First-principles data

Calculations on the (001) surface of TiO2(B) (C2/m) (6.3 Å film) with PBE yield a surface energy γ of 0.4 J/m². As measured, TiO2 (rutile, P42/mnm) has a mean surface energy of 2.2 J/m² (calorimetry).